Calculated properties

Pb-doped CaTiO₃ perovskite (6 Pb replacing Ca per 8 f.u.), one quasi-random cell, stress-free, space group Pmm2; DD-PBE0 on r2SCAN+rVV10 geometries (remark: not checked against measurements; functionals give different forms of the perovskite cell); calculated band gap 3.21 eV
HfO2 (space group P42/nmc), Ir on Hf's site; r2SCAN with HSE06 band edges (remark: spin-orbit coupling matters here, and is left out; less sure for a partly filled d or f shell; the host's gap may be too narrow); transition level above valence band (+2/+1) 1.83 eV; transition level below conduction band (+2/+1) 4.54 eV; transition level above valence band (+1/0) 2.22 eV; transition level below conduction band (+1/0) 4.14 eV; transition level above valence band (0/-1) 3.11 eV; transition level below conduction band (0/-1) 3.26 eV
bare α-Al2O3(0001), adsorbed product of the step SiCl3* → SiCl2* + Cl* (earlier: Si2Cl6 dissociates at its bond to SiCl3; SiCl3 = trichlorosilyl), coverage 0.73 per nm²; r2SCAN on r2SCAN+rVV10 geometries (remark: the product may have lower forms); shift of the vacuum level by the adsorbate (relative to the adsorbate-free surface) 0.87 eV
SrHfO₃ (perovskite, 8 f.u.) with In-for-Hf substitution (×1) and interstitial H (×1), most stable configuration found, fully relaxed, P1 symmetry, pseudocubic a ≤ b ≤ c, clamped single-domain values at 0 K; LDA (remark: not checked against measurements); permittivity between fields of ±1 MV/cm (along c) 29.5; polarization induced by 1 MV/cm (along c, in the stiffer sense) 2.51 μC/cm²; energy density stored at 1 MV/cm (along c, in the stiffer sense) 1.25 J/cm³; polarization induced by 1 MV/cm (along c, in the softer sense) 2.52 μC/cm²; energy density stored at 1 MV/cm (along c, in the softer sense) 1.26 J/cm³